Calculated properties

At the DFT (PBEsol) level, ordered Ba$_{1.5}$Ca$_{0.5}$HfO$_{4}$ [P-3m1, no. 164] shows a frequency of the lowest Γ-point optical mode (negative values denote imaginary frequencies) of -116.5 cm-1.
According to DFT (PBEsol), V$_{2}$PtNi$_{3}$ [P4/mmm, no. 123] has a frequency of the lowest Γ-point optical mode (negative values denote imaginary frequencies) of 85.64 cm-1.
According to PET-MAD-S 1.6 (machine-learned potential), Pd2AlGe [P21/c] has a frequency of the lowest Γ-point optical mode (negative values denote imaginary frequencies) of 49.84 cm-1.
At the MACE-MPA-0 (machine-learned potential) level, FeMg$_{2}$Al$_{3}$Ga$_{3}$ [P-62m, no. 189] shows a frequency of the lowest Γ-point optical mode (negative values denote imaginary frequencies) of 51.35 cm-1.